First-principles data

* wurtzite zinc monoxide, complex of substitutional nitrogen on the oxygen site and a native zinc interstitial, charge +2, spin 1/2, about C1 symmetry, nucleus: Zn with 4 O at 1.92 to 2.26 Å, 1 N at 2.11 Å and 5 Zn at 2.48 to 2.65 Å, part of the defect, 2.11 Å from the atom with the most spin: DD-PBE0 on HSE06 geometries (remark: the isotropic part lacks core polarization) isotropic hyperfine coupling constant of ⁶⁷Zn -20.1 MHz, ⁶⁷Zn anisotropic hyperfine constant b (A∥ = a + 2b) -0.94 MHz